HISS run on O vacancy with 2 neighboring O replaced by 2 N, near the a-HfO2/a-In2O3 interface, 2.0 Å into the amorphous HfO2 from interface 1 (remark: one site in one model; the defect moves or rebonds away from this site; a nearby site is lower; a lower state of another sort isn't counted; an unsure charge correction; the same calculation in HSE06 missed its lab check) finished: transition level above valence band of amorphous In2O3 (+6/+2) = 2.45 eV